{"compound": "adsorbate-free Mo (110) facet", "system": "surface Mo atom (bonded to 10 Mo, and to O of the adsorbate; 0.1 Å above the adsorbate-free surface's top heavy atom; one of 2 alike) beside intact adsorbed SiPh(OMe)3, adsorbate coverage of 0.65 per nm²", "method": "RPBE ΔSCF on r²SCAN+rVV10 geometries", "remark": "its lab check passed, but had no case like this", "core-level Mo 3d5/2 binding energy (from the Fermi level, calibrated to one measured line) [eV]": 227.81, "core-level Mo 3d5/2 binding-energy shift (relative to the substrate's own line) [eV]": -0.09}